First-principles data

1. barium metavanadate (BaV₂O₆) (C222, no. 21), (001) facet: r2SCAN meta-GGA IP 5.56 eV
2. PtGe₃O₈(110) surface (C2/c, no. 15): r2SCAN meta-GGA IP 7.37 eV
3. CuNi4O5 (Pnnm), (001) surface: r²SCAN+U IP 4.75 eV
4. BiScTeO₆(0001) surface (P3̄1c, no. 163): r2SCAN meta-GGA IP 5.77 eV
5. tetragonal zirconium oxysulfide(001) surface (P4/nmm, no. 129): r2SCAN meta-GGA IP 6.97 eV
6. AgHgVO₄(201) surface (Pnma, no. 62): r2SCAN meta-GGA IP 6.22 eV
7. LiAg₂₃RuSb₇O₃₂(100) surface (C2, no. 5): r2SCAN meta-GGA IP 5.15 eV
8. Ba₃B₂Te₆(0001) surface (R3̄c, no. 167): r2SCAN meta-GGA IP 5.04 eV
9. Na₃Sr₂TaO₆(131) surface (C2/m, no. 12): r2SCAN meta-GGA IP 3.95 eV
10. LiCu₃ZnSi₂S₇(010) surface (Cc, no. 9): r2SCAN meta-GGA IP 4.33 eV
11. LiInSiO₄ olivine(101) surface: r2SCAN meta-GGA IP 6.13 eV
12. In₂Ga₇Te₉(001) surface (C2/m, no. 12): r²SCAN+rVV10 IP 5.20 eV
13. MgAl₂CS₂(112̄2) surface (P3̄m1, no. 164): r²SCAN+rVV10 IP 5.78 eV
14. LiTlO2 (P-3m1), (0001) surface: r²SCAN+rVV10 IP 7.81 eV
15. GaTeBr (Pnnm), (010) surface: r²SCAN+rVV10 IP 6.60 eV
16. Mg3Se2I2 (R-3m), (0001) surface: r2SCAN meta-GGA IP 6.38 eV
17. yttrium carbodiimide (Y₂(CN₂)₃) (C2/m, no. 12), (100) facet: r2SCAN meta-GGA IP 5.60 eV
18. Cu₂In₂O₅(110) surface (Pna2₁, no. 33): r²SCAN+U+rVV10 IP 5.19 eV
19. Sr₄Ti₃GeO₁₂(100) surface (P4/mnc, no. 128): r2SCAN meta-GGA IP 6.40 eV
20. Sr₅Hf₂N₆(130) surface (C2/m, no. 12): r2SCAN meta-GGA IP 2.37 eV
21. aluminum antimonate (AlSbO₄) (P2₁2₁2, no. 18), (011) facet: r²SCAN+rVV10 IP 8.14 eV
22. SrTm2O4 (Cmcm), (130) surface: r2SCAN meta-GGA (remark: 4f levels left out) IP 4.34 eV
23. Mg3V2O8 (P4332), (100) surface: r2SCAN meta-GGA IP 6.70 eV
24. Be3Rh2I12 (P622), (0001) surface: r2SCAN meta-GGA IP 6.15 eV